optPBE-vdW gives α-titanium (P6$_{3}$/mmc, hexagonal) a D(E) averaged from about 0.4 eV below to about 0.4 eV above E$_{F}$ of 1.357 states/eV per atom.
HSE06 gives ZnMgSi$_{2}$SbP$_{3}$ (P1, triclinic) an avg. distance from Sb to its 4 NNs of 2.607 angstrom.
SOGGA gives CdHgZn2Se4 (R3m) an isotropic shear modulus μ (Hill approximation) of 18.97 GPa, a Young's modulus E in the Hill approximation of 51.34 GPa, an elastic stiffness coefficient c$_{11}$ of 85.50 GPa, an elastic stiffness coefficient c$_{12}$ of 43.35 GPa, an elastic stiffness coefficient c$_{13}$ of 41.38 GPa and an elastic stiffness coefficient c$_{33}$ of 101.8 GPa.
HSE06 predicts that ZnWO4 (I41/a) has a calculated E$_{g}$^dir of 3.721 eV.
M06 gives Cr$_{2}$AgScO$_{8}$ (I$\bar{4}$m2, tetragonal) (at 5 GPa) a calculated E$_{g}$^dir of 2.587 eV.
PBEsol+DMFT gives Ni$_{2}$Y$_{2}$Te (P$\bar{6}$m2, hexagonal) a largest lasting magnetic moment of any d shell in the paramagnetic regime of 0.106 μ_B, a maximum equal-time d-shell moment of 1.009 μ_B and a ratio of the quasiparticle effective mass to the band mass of 1.206.
PET-OMAD-S (machine-learned potential) predicts that LiTiIrSn (F-43m) has a B$_{0}$ of 146 GPa.
PBEsol predicts that Ti$_{3}$N (Cmmm, orthorhombic) has a D(E) averaged from about 0.2 eV below to about 0.2 eV above E$_{F}$ of 0.616 states/eV per atom, an average v$_{F}$ of 2.834 10⁵ m/s, an isotropic shear modulus μ (Hill approximation) of 66.70 GPa, a Young's modulus E in the Hill approximation of 174.0 GPa, a Drude plasma energy ħω_p averaged over directions of 3.454 eV and a ⟨ρλ⟩ (orientational average) of 14.88 10⁻¹⁶ Ω m².
PBEsol gives Hf2N (Pnnm) an electron-phonon mass enhancement parameter λ of 0.391 and a conduction-electron mean free path at room temperature of 5.865 nm.
PBEsol predicts that Pb5SnS5Te (P3m1) (remark: without LO-TO splitting) has a highest Γ-point phonon frequency of 236 1/cm.
r2SCAN predicts that CuPd$_{3}$Fe$_{2}$ (P4/mmm, tetragonal) has a magnetic moment per atom of 1.2 μB per atom.
HSE06 predicts that SrAuSn (P63/mmc) (remark: doubtful: it includes the strain energy of another functional's geometry) has an enthalpy of formation of -0.7 eV atom⁻¹.
SevenNet-0 (machine-learned potential) gives cubic NbBaO$_{3}$ a wavenumber of the lowest-lying optical phonon at the Brillouin zone centre (negative if imaginary) of 115.3 1/cm.
PET-OMat-S (machine-learned potential) predicts that Sn$_{2}$MoHfS$_{8}$ (C2/m, monoclinic) has a wavenumber of the lowest-lying optical phonon at the Brillouin zone centre (negative if imaginary) of -25.74 1/cm.
LAK predicts that InY$_{2}$O (R$\bar{3}$m, rhombohedral) has an atomic volume of 22 Å³ per atom.
PET-MAD-S 1.6 (machine-learned potential) predicts that NbCoMo4 (Cmm2) (+2.4% biaxial strain in the (001) plane, other dimensions held) has a wavenumber of the lowest-lying optical phonon at the Brillouin zone centre (negative if imaginary) of 51.67 1/cm.
PET-OMat-S+D3(BJ) (machine-learned potential) predicts that Y2In2Se5S (Cm) (-4.5% uniaxial strain along [001]) has a wavenumber of the lowest-lying optical phonon at the Brillouin zone centre (negative if imaginary) of 24.92 1/cm.
r²SCAN+SOC predicts that AlZnLa (Imm2, orthorhombic) (+1% biaxial strain in the (001) plane) has a D(E) averaged from about 0.2 eV below to about 0.2 eV above E$_{F}$ of 0.412 states/eV per atom, an E$_{strain}$ of 1.628 meV/atom and a mean biaxial stress (tension positive) of 1.157 GPa.
GFN1-xTB (tight binding) predicts that Sn$_{2}$Ge$_{4}$SiC (Fmm2, orthorhombic) (+2.4% uniaxial strain along [001]) has an E$_{strain}$ of 2.538 meV/atom and a σ (uniaxial, tension positive) of 1.543 GPa.
PBEsol+D3(BJ) gives CuSr (R$\bar{3}$m, rhombohedral) (-3% uniaxial strain along [0001], other dimensions held) a calculated E$_{g}$ of 0.0 eV.
r2SCAN predicts that Al$_{4}$CSO$_{3}$ (Cmc2$_{1}$, orthorhombic) has a highest zone-center phonon frequency of the computed cell of 850.6 1/cm and a mixing enthalpy with respect to Cmc21 Al$_{4}$CO$_{4}$ and Cmc21 Al$_{4}$CS$_{4}$ of -23.41 meV/atom.
PBEsol gives ZnLi$_{2}$Sc$_{3}$ (P4/mmm, tetragonal) a B$_{0}$ of 46 GPa.
GW (G₀W₀@r²SCAN) predicts that AgSr$_{2}$O$_{2}$I (R$\bar{3}$m, rhombohedral) has a calculated E$_{g}$ of 4.3 eV.
HSE06 gives CuPtAgAl (F-43m) an atomic volume of 15 Å³ per atom.
r2SCAN gives PtNb$_{2}$V (P4$_{2}$/mmc, tetragonal) an atomic volume of 16 Å³ per atom.
r2SCAN predicts that Al$_{3}$P$_{2}$Sb (P3m1, trigonal) (-2.4% uniaxial strain along [11-20]) has an atomic volume of 23 Å³ per atom.
LDA gives Zn$_{5}$MgTe$_{6}$ (P3m1, trigonal) an effective mass of electrons of 0.10 m_e.
rVV10 predicts that PTeS$_{2}$ (P1, triclinic) has an effective mass of electrons of 0.36 m_e.
HSE06 gives PtMo$_{3}$Hf$_{2}$ (R$\bar{3}$m, rhombohedral) a B$_{0}$ of 219 GPa.
GFN1-xTB (tight binding) predicts that Al$_{6}$GaAs$_{7}$ (R3m, rhombohedral) (remark: without LO-TO splitting) has a highest Γ-point phonon frequency of 373 1/cm.
r2SCAN predicts that InScSe$_{2}$ (R$\bar{3}$m, rhombohedral) has an elastic stiffness coefficient c$_{13}$ of 27.04 GPa, an elastic stiffness coefficient c$_{33}$ of 85.03 GPa, an elastic stiffness coefficient c$_{44}$ of 25.30 GPa, a Hill-averaged Poisson ratio of 0.255, a speed of sound (longitudinal, polycrystalline) of 3.960 km s⁻¹ and a speed of sound (shear waves, polycrystal) of 2.272 km s⁻¹.
r2SCAN gives Al$_{4}$AgZnAu$_{4}$Sr$_{2}$ (C2/m, monoclinic) (at 2 GPa) a lattice parameter along the a axis of 16.61 angstrom, a b lattice parameter of 4.376 angstrom, a c-axis length of 7.576 angstrom, a crystal density of 8.425 g cm⁻³, a nearest-neighbor distance averaged over all atoms of 2.708 angstrom and a min. Al–1NN distance of 2.521 angstrom.